Computed values

We ran LAK on r2SCAN geometries on the metal atom (of those within 4 Å) whose 1s level changes most at an O vacancy (charge +2) in amorphous InGaZnO₄ generated with a cooling rate of 270 K/ps (remark: such values missed their lab check, which had only other elements; a learned potential made the glass; some sites aren't minima in HSE06; some sites include a lasting rearrangement of the glass) and found that its average magnitude of C_Q = e²qQ/h for ¹¹⁵In over 13 sites where the species is In is 286 MHz, its ¹¹⁵In nuclear quadrupole coupling constant C_Q (absolute value, minimum over 13 indium sites) is 131 MHz, its largest absolute ¹¹⁵In quadrupole coupling constant C_Q among 13 sites where the atom is In is 494 MHz, its 1σ scatter of absolute ¹¹⁵In C_Q values over 13 sites occupied by In is 101 MHz, its mean magnitude of the ¹¹⁵In quadrupolar coupling constant C_Q over the 4 sites coordinated by 4 O is 368 MHz and its mean magnitude of the ¹¹⁵In quadrupolar coupling constant C_Q over the 7 sites coordinated by 5 O is 269 MHz.